{"compound": "glassy InGaZnO4", "system": "mean spectrum of 64 random O atoms, 1 eV-broadened spectrum of the pristine material, energy-calibrated to the exp. ZnO peak", "method": "r2SCAN with a full core hole", "remark": "not checked against measurements; a learned potential made the glass", "X-ray absorption cross section at the single peak of the oxygen K edge [Mb]": 0.92}